Calculations on hexagonal Ir<sub>5</sub>Co (space group P-62m, no. 189) with PBEsol+SOC (remark: not the ground state) yield a density of states N(E) averaged over approximately E<sub>F</sub> ± 0.2 eV of 1.285 states/eV per atom, a largest local magnetic moment (spin contribution) of 1.027 μB and a largest magnitude of the atomic orbital moment μ<sub>L</sub> of 0.016 μB.

Calculations on the (110) surface of NiAu4 (space group I4/m) (13.4 Å film) with AM05 yield a density of states N(E) averaged over approximately E<sub>F</sub> ± 0.2 eV of 0.540 states/eV per atom.

With r²SCAN, we obtain for orthorhombic Ga<sub>4</sub>NPAs<sub>2</sub> (space group Pmm2, no. 25) a lattice parameter along the a axis of 3.770 angstrom, a b-axis length of 7.585 angstrom and a cell parameter along the c axis of 5.272 angstrom.

Calculations on Sb incorporated on the Si sublattice (SbSi) in tetragonal Nb<sub>3</sub>Si<sub>2</sub> (space group P4/mbm, no. 127) (1 out of 12) with r²SCAN yield a lattice parameter along the a axis of 6.774 angstrom, a cell parameter along the c axis of 3.537 angstrom, an average of the 9 shortest interatomic distances from the doping site of 2.757 angstrom and a lattice volume change on a per-atom basis of 2.171 %.

Calculations on the (010) surface of K2VCl3F (space group Immm) (7.3 Å film) with HSE06 (remark: not the ground state) yield a specific surface energy of 0.3 J m⁻².

Calculations on Sn incorporated on the In sublattice (SnIn) in tetragonal Sr<sub>2</sub>MgIn<sub>2</sub> (space group P4/mbm, no. 127) (1 out of 12) with r²SCAN yield a lattice parameter along the a axis of 8.018 angstrom, a cell parameter along the c axis of 5.186 angstrom, an average of the 9 shortest interatomic distances from the doping site of 3.351 angstrom and a lattice volume change on a per-atom basis of -0.241 %.

With MS0, we obtain for a tetragonal Sr<sub>3</sub>BiS<sub>4</sub>(100) slab (space group I4/mmm, no. 139) (d<sub>slab</sub> = 15.0 Å) (remark: doubtful) a workfunction of 2.1 eV.

Calculations on Co incorporated on the B sublattice (CoB) (4-fold site) in orthorhombic MgB<sub>4</sub> (space group Pnma, no. 62) (1 out of 32) with evGW0@r²SCAN yield a calculated largest spacing between adjacent energy levels near the Fermi level of 0.761 eV and a calculated energy separation between the highest filled and lowest empty states of 0.761 eV.

Calculations on tetragonal CaCu<sub>2</sub>Al<sub>2</sub> (space group P4/nmm, no. 129) with HSE06 (remark: doubtful: it includes the strain energy of another functional's geometry) yield a ΔE<sub>f</sub> of -0.2 eV atom⁻¹.

Calculations on a neutral vacant S site (VS) (site 2 of 5) in monoclinic HfSn<sub>3</sub>S<sub>5</sub>Se<sub>3</sub> (space group Pm, no. 6) (36-atom supercell, elemental reference states) with r²SCAN+D3(BJ)-ATM (remark: doubtful: it includes the strain energy of another functional's geometry) yield a formation energy E<sub>f</sub> of 3.0 eV.

Calculations on P incorporated on the Sn sublattice (PSn) in rock salt SnSe (1 out of 16) with mBJ yield a calculated largest spacing between adjacent energy levels near the Fermi level of 0.302 eV and a calculated energy separation between the highest filled and lowest empty states of 0.000 eV. Measurements on undoped SnSe (Pnma) find a band gap of 0.9 eV (approximate).

With GGA-PBEsol, we obtain for the (10-10) surface of Ti2Al (space group P63/mmc) (7.8 Å film) a workfunction of 4.0 eV.

With MS0, we obtain for tetragonal Sr<sub>2</sub>Pd<sub>4</sub>CuSi<sub>3</sub> (space group P-4m2, no. 115) a density of states N(E) averaged over approximately E<sub>F</sub> ± 0.4 eV of 0.488 states/eV per atom.

With HSE06, we obtain for tetragonal UPS (space group P4/nmm, no. 129) a largest local magnetic moment (spin contribution) of 1.851 μB. In the lab, UPS (P4/nmm) shows an ordered moment of 1.6 μB (ZrSiS type, for U).

Calculations on tetragonal TaAg<sub>3</sub> (space group P4/mmm, no. 123) with MN12-L yield a reflectance (589 nm) of 58.62 %, an index of refraction n for 589 nm light of 2.833, an extinction coefficient at 589 nm of 3.563, an index of refraction n for 193 nm light of 1.187 and an extinction coefficient at 193 nm of 1.798.

With PET-OMat-S (machine-learned potential), we obtain for hexagonal La<sub>6</sub>IrSn<sub>2</sub> (space group P-62m, no. 189) a V/N of 32 A^3/atom.

With r²SCANh, we obtain for monoclinic MgCd<sub>5</sub>Zn<sub>6</sub>S<sub>9</sub>Se<sub>3</sub> (space group Cm, no. 8) (two widely spaced dopants) (remark: doubtful: it includes the strain energy of another functional's geometry) a defect–defect interaction energy (negative if attractive) of 0.161 eV.

Calculations on a trigonal Sr<sub>2</sub>PtIn<sub>6</sub>(10-10) slab (space group P-3m1, no. 164) (d<sub>slab</sub> = 22.8 Å) with r²SCAN yield a density of states N(E) averaged over approximately E<sub>F</sub> ± 0.2 eV of 0.499 states/eV per atom.

Calculations on a sheet of RaGa2Br6 (space group R3) (1 layer) with mTASK yield a VBM depth below vacuum of 7.2 eV.

Calculations on Au3SnBiSb (space group Cmcm) with PET-OMAD-S (machine-learned potential) yield a V/N of 23 A^3/atom.

With r²SCAN+SOC, we obtain for a tetragonal Pt<sub>2</sub>AgZn<sub>2</sub>(100) slab (space group P4/mbm, no. 127) (d<sub>slab</sub> = 11.0 Å) a density of states N(E) averaged over approximately E<sub>F</sub> ± 0.2 eV of 0.256 states/eV per atom.

With GGA-PBEsol, we obtain for a tetragonal MgPt<sub>5</sub>Al<sub>2</sub>(100) slab (space group I4/mmm, no. 139) (d<sub>slab</sub> = 4.0 Å) a density of states N(E) averaged over approximately E<sub>F</sub> ± 0.2 eV of 0.455 states/eV per atom.

With LDA, we obtain for a sheet of TaMo2S6 a density of states N(E) averaged over approximately E<sub>F</sub> ± 0.4 eV of 0.320 states/eV per atom.

Calculations on a neutral Te vacancy (site 1 of 2) in La8SnSb3Te4 (space group R-3m) (32-atom cell, from the pure elements) with HSE06 (remark: doubtful: it includes the strain energy of another functional's geometry) yield a formation energy E<sub>f</sub> of 4.4 eV.

With r²SCAN+D3(BJ), we obtain for trigonal V<sub>2</sub>W (space group P-3m1, no. 164) a V/N of 14 A^3/atom.

Calculations on a monoclinic Cd<sub>2</sub>Zn<sub>3</sub>SSe<sub>4</sub>(100) slab (space group C2, no. 5) (d<sub>slab</sub> = 4.6 Å) with r²SCAN+D4 (remark: doubtful: it includes the strain energy of another functional's geometry) yield a specific surface energy of 0.7 J m⁻².

Calculations on a neutral Ga antisite on the Sb site (GaSb) (site 1 of 4) in orthorhombic Ga<sub>2</sub>AlSb<sub>3</sub> (space group Pmm2, no. 25) (24-atom host supercell) with r²SCAN+D3(BJ) (remark: doubtful) yield a total spin moment m<sub>s</sub> of the cell of 0.443 μB and a largest local magnetic moment (spin contribution) of 0.059 μB.

With GGA-PBEsol, we obtain for cubic NH<sub>4</sub>At (space group P-43m, no. 215) a calculated largest spacing between adjacent energy levels near the Fermi level of 2.390 eV and a calculated energy separation between the highest filled and lowest empty states of 2.390 eV.

Calculations on monoclinic Ba<sub>2</sub>HfZr<sub>2</sub>O<sub>8</sub> (space group C2/m, no. 12) with OFR2 yield an energy of mixing ΔE<sub>mix</sub> (reference states: Ba<sub>2</sub>Hf<sub>3</sub>O<sub>8</sub> and Ba<sub>2</sub>Zr<sub>3</sub>O<sub>8</sub>, both in space group C2/m) of -4.000 meV atom⁻¹.

With vdW-DF3-opt1, we obtain for a tetragonal MoRu<sub>2</sub>Al(110) slab (space group P4/mmm, no. 123) (d<sub>slab</sub> = 4.2 Å) a density of states N(E) averaged over approximately E<sub>F</sub> ± 0.2 eV of 0.747 states/eV per atom.

Calculations on a monoclinic IrGeSe(001) slab (space group P2<sub>1</sub>, no. 4) (d<sub>slab</sub> = 14.2 Å) with r²SCAN yield a specific surface energy of 1.0 J m⁻².

Calculations on monoclinic NbIr<sub>5</sub> (space group P2/m, no. 10) with MACE-MPA-0 (machine-learned potential) yield a V/N of 15 A^3/atom.